Computed values

compound; space group; theory; result; expt.
Al₃BN₄; #8; GLLB-SC; mean electron mass 0.42 m_e; -
zuktamrurite (FeP₂); -; WC; computed band gap 0.42 eV; band gap = 0.37 eV